{"compound": "bilayer of ZrSSe (S-Zr-Se from the bottom) on GaSe sliding from AbbA BcA to AbbA CaB stacking", "system": "bottom-up stacking notation, uppercase anions, strained into a commensurate 1×1 cell", "method": "HSE06-D3(BJ) on r2SCAN+rVV10 geometries", "remark": "not checked against measurements", "change in the electrostatic potential step (top vacuum minus bottom vacuum) [mV]": 23.4, "switchable out-of-plane polarization P_2D (half the absolute change in dipole per area) [pC/m]": 0.103}
{"compound": "an antiparallel bilayer of CdI2-type PbBr2 sliding from AbC AcB to AbC BaC stacking", "system": "sites lettered from the bottom, anions in capitals", "method": "HSE06-D3(BJ) on r2SCAN+rVV10 geometries", "remark": "not checked against measurements", "change in the electrostatic potential step (top vacuum minus bottom vacuum) [mV]": 68.7, "switchable out-of-plane polarization P_2D (half the absolute change in dipole per area) [pC/m]": 0.304}
{"compound": "bilayer of GaSe-type Ga2SeTe (Se-Ga-Ga-Te from the bottom) on ZrSe2 sliding from AbC AbbA to AbC BccB stacking", "system": "bottom-up stacking notation, uppercase anions, strained into a commensurate 1×1 cell", "method": "optB86b-vdW", "remark": "not checked against measurements; rough, as the gap is nearly or fully closed", "change in the electrostatic potential step (top vacuum minus bottom vacuum) [mV]": -21.1, "switchable out-of-plane polarization P_2D (half the absolute change in dipole per area) [pC/m]": 0.093}
{"compound": "PtSSe (Se-Pt-S from the bottom) on PtS2 bilayer sliding from AbC AbC to AbC BcA stacking", "system": "bottom-up stacking notation, uppercase anions, strained into a commensurate 1×1 cell", "method": "HSE06-D3(BJ) on r2SCAN+rVV10 geometries", "remark": "not checked against measurements", "change in the electrostatic potential step (top vacuum minus bottom vacuum) [mV]": -41.7, "switchable out-of-plane polarization P_2D (half the absolute change in dipole per area) [pC/m]": 0.185}